compound & symmetry & case & theory & remark & ⁹¹Zr anisotropic hyperfine coupling constant b (A∥ = a + 2b) [MHz] \\
\hline
ordered Hf$_{0.5}$Zr$_{0.5}$O$_2$ & Pc & oxygen vacancy paired with lanthanum on the hafnium site, polar orthorhombic phase, Hf and Zr in alternate (001) planes, charge +2, spin 1/2, on the O site with 2 Hf and 1 Zr at a mean 2.11 Å, about C1 symmetry, nucleus: Zr with 7 O at 2.03 to 2.28 Å, 2.28 Å from the atom with the most spin & DD-PBE0 on HSE06 geometries & the defect's images may have set the spin's place; the isotropic part lacks core polarization & -0.55 \\
monoclinic ZrO2 & P21/c & F on O's site next to N on O's site, charge -1, spin 1/2, on the O site with 4 Zr at a mean 2.21 Å and the O site with 3 Zr at a mean 2.09 Å, about C1 symmetry, nucleus: Zr with 7 O at 2.05 to 2.30 Å, 3.3 Å from the atom with the most spin & HSE06 & hardly checked against measurements for such a metal; the orbital term is left out, and may be large; the isotropic part lacks core polarization & -1.86 \\